Calculated properties

At the PBEsol+D3 level, tetragonal Cs3H2F (I4/mmm) shows a ΔEf of -1.05 eV atom⁻¹.

According to DFT-r2SCAN, Y2NiZnO6 (R-3) has a ΔEf of -2.57 eV atom⁻¹.

At the r2SCAN+rVV10 level, trigonal Mo2W2S5Te3 (P3m1) shows a ΔEf of -0.66 eV atom⁻¹.

At the DFT-HSE06 level, orthorhombic Li2PbGeS3Se (Cmm2) (ordering with Cm symmetry, 44% of pairs unlike) shows a ΔEf of -0.87 eV atom⁻¹.

According to DFT-HSE06, trigonal WSn4C5 (P3m1) (remark: doubtful: it includes the strain energy of another functional's geometry) has a ΔEf of 0.88 eV atom⁻¹.

At the PET-OMat-S (machine-learned potential) level, monoclinic Pb10SSeTe8 (C2/m) shows a ΔEf of -0.42 eV atom⁻¹.

According to SevenNet-0 (machine-learned potential), orthorhombic Ti2TaCo (Ama2) has a ΔEf of -0.17 eV atom⁻¹.

At the SevenNet-l3i5 (machine-learned potential) level, rhombohedral MgCd2Sn2Te5 (R-3m) shows a ΔEf of -0.38 eV atom⁻¹.

According to DFT-r2SCAN, orthorhombic CoCu (Amm2) (remark: doubtful: it includes the strain energy of another functional's geometry) has a ΔEf of 0.11 eV atom⁻¹.

At the vdW-DF-cx level, tetragonal RuPtAg2Al4 (P4mm) (remark: doubtful: it includes the strain energy of another functional's geometry) shows a ΔEf of -0.43 eV atom⁻¹.

According to SevenNet-0 (machine-learned potential), Mg4AlGaO7 (P63/mmc) has a ΔEf of -2.52 eV atom⁻¹.

At the SevenNet-l3i5 (machine-learned potential) level, rhombohedral GdCuO2 (R-3m) shows a ΔEf of -2.34 eV atom⁻¹.

According to MACE-MPA-0 (machine-learned potential), MnCoNi2 (Pmmm) has a ΔEf of -0.02 eV atom⁻¹.

According to DFT-r2SCAN, rhombohedral Rh3Cu2 (R-3m) has a ΔEf of 0.04 eV atom⁻¹.

At the DFT-PBEsol level, CaFeIrGe2 (C2) (remark: doubtful: it relaxed to a cell whose proportions differ from the given one's by over 8%) shows a ΔEf of -0.52 eV atom⁻¹.

At the DFT (LDA) level, orthorhombic ZrSnTe4 (Cmc21) (remark: doubtful: it includes the strain energy of another functional's geometry) shows a ΔEf of -0.53 eV atom⁻¹.